{"compound": "Y2Ni3CuSi4", "space_group": "P-4m2", "method": "r²SCAN", "nearest-neighbour Ni–Si distance [Å]": 2.30, "nearest-neighbour Cu–Si distance [Å]": 2.35, "nearest-neighbour Y–Si distance [Å]": 3.01}
{"compound": "VGe2", "space_group": "I4/mcm", "method": "r²SCAN", "DOS at the Fermi level [per eV per atom]": 0.52}
{"compound": "Zr2VPd", "space_group": "P4/mmm", "method": "r²SCAN", "Im ε_inter at ħω = 3 eV": 17, "Im ε_inter at ħω = 5 eV": 9.6}
{"compound": "BaAg6Ga2", "space_group": "P4/mmm, #123", "method": "r²SCAN", "reflectivity for light of wavelength 450 nm [%]": 65, "reflectivity for light of wavelength 550 nm [%]": 70, "reflectivity for light of wavelength 633 nm [%]": 69, "reflectivity for light of wavelength 650 nm [%]": 69}
{"compound": "RbCmSe4", "space_group": "P4/nbm, #125", "method": "r2SCAN+rVV10", "V/N [Å^3/atom]": 28}
{"compound": "Hf8C4N", "space_group": "R-3m", "method": "r²SCAN", "V/N [Å^3/atom]": 15}
{"compound": "K2ScNpTe4", "space_group": "P2/m, #10", "method": "r2SCAN+rVV10 shifted to the HSE06 gap", "refractive index at 589 nm normal to the ab plane": 2.63, "n (E ∥ a, λ = 589 nm)": 3.44, "refractive index n along [010] at λ = 589 nm": 3.73}
{"compound": "CsUNbO6", "space_group": "P21/c, #14", "method": "r²SCAN", "density of states effective mass for electrons [m₀]": 23, "NC (300 K) [cm⁻³]": 2.7e+21, "energy separation between the two lowest conduction bands [eV]": 0.00, "valence-band hole effective mass [m₀]": 11, "hole DOS effective mass [m₀]": 12, "effective density of states for holes at T = 300 K [cm⁻³]": 1e+21}
{"compound": "C13H5ClO9Ru3", "space_group": "P-1, #2", "method": "r2SCAN+rVV10", "2p orbital population per O atom (occupied states)": 4.4, "band center ε_2p − E_VBM of occupied O states [eV]": -6.46, "3p orbital population per Cl atom (occupied states)": 5.4, "band center ε_3p − E_VBM of occupied Cl states [eV]": -2.84}
{"compound": "Fe8Co2Ge", "space_group": "C2/m, #12", "method": "r²SCAN", "compression modulus [GPa]": 169}
{"compound": "Na5SbO5", "space_group": "C2/c, #15", "method": "r²SCAN", "VB1–VB2 splitting [eV]": 0.00}
{"compound": "GeIr2Se5", "space_group": "P2/m, #10", "method": "r2SCAN+rVV10", "electron effective mass along [100] [m₀]": 0.49, "electron m* (∥ b) [m₀]": 1.2, "electron effective mass perpendicular to the ab plane [m₀]": 11}
{"compound": "CsLaTe2", "space_group": "P63/mmc, #194", "method": "r2SCAN+rVV10", "nearest-neighbour La–Te distance [Å]": 3.25, "nearest-neighbour Cs–Te distance [Å]": 3.81}
{"compound": "C5H6ClNO4S2", "space_group": "P21/c, #14", "method": "r2SCAN+rVV10", "enthalpy of formation [eV/atom]": -0.5}
{"compound": "Sr3Au2Zn4", "space_group": "C2/m", "method": "r²SCAN", "CIELAB lightness L*": 83, "a* value": -1, "b* value": 1, "CIELAB chroma C*": 1}
{"compound": "Rb3Bi3US8", "space_group": "R-3m, #166", "method": "r2SCAN+rVV10", "U-site μ_spin magnitude (incl. SOC) [μB]": 1.78}